Computed values

## C11b AlCr₂ in I4/mmm, tetragonal, +0.8% biaxial strain in the (110) plane
DFT-r2SCAN results
cell length a: 2.934 Å
c: 8.708 Å
ρ: 5.804 g/cm³
mean distance to the closest neighbouring atom: 2.438 Å
shortest center-to-vertex distance in the Al coordination polyhedron: 2.618 Å
longest center-to-vertex distance in the Al coordination polyhedron: 2.934 Å
measured: unstrained AlCr2 (C11, I4/mmm): a = 3, c = 8.63 Å; unstrained AlCr2 (I4/mmm): density = 5.633 g/cm³ (X-ray)